{"formula": "cubic Al2Co21B6", "sg": "Fm-3m", "case": "Sn at infinite dilution", "xc": "r²SCAN", "E_sol(Sn) [eV]": 0.10, "Sn solution enthalpy at saturation [eV]": 0.10, "misfit volume of Sn [Å3]": 5.2}
{"formula": "tetragonal Cd3Zr2", "sg": "I4/mmm", "xc": "r²SCAN", "average volume per atom [Å3/atom]": 21.4}
{"formula": "AlB2-type TiB2", "sg": "P6/mmm", "case": "(10-11) surface", "xc": "the study of adsorption in HSE06 (starting from r²SCAN's structures)", "HSE06-calculated oxygen adsorption energy ΔE_O [eV]": -2.044}
{"formula": "cubic MoMgBa2O6", "sg": "Fm-3m", "xc": "r²SCAN+U", "density [g/cm3]": 6.14, "energy above the convex hull of competing phases [meV/atom]": -39}
{"formula": "MgSb2O6", "sg": "P42/mnm", "xc": "G₀W₀@r²SCAN", "theoretical direct–fundamental quasiparticle gap difference (G₀W₀, electron–hole interaction neglected) [eV]": 0.00}
{"formula": "Zintl phase sodium thallide", "xc": "r²SCAN", "B_0 [GPa]": 24}
{"formula": "CrZr24W7N48", "sg": "Cm", "xc": "r²SCAN", "average volume per atom [Å3/atom]": 12.4}
{"formula": "triclinic Co10Sr12O27", "sg": "P1", "xc": "r²SCAN", "B_0 [GPa]": 102}
{"formula": "Y3Bi8ScTa4O28", "sg": "P2/m", "xc": "r²SCANh", "theoretical electronic band gap [eV]": 3.39}
{"formula": "tetragonal Bi2LaLi", "sg": "P4/nmm", "case": "neutral V_{Bi}", "xc": "r²SCAN+rVV10", "ΔM_tot per vacancy [μ_B]": 0.00}
{"formula": "orthorhombic Cu4Zr3Ge4", "sg": "Immm", "xc": "PBEsol", "average volume per atom [Å3/atom]": 15.4}
{"formula": "monoclinic AlMn6Si", "sg": "C2/m", "case": "neutral V_{Mn}", "xc": "r²SCAN", "ΔM_tot per vacancy [μ_B]": 3.37}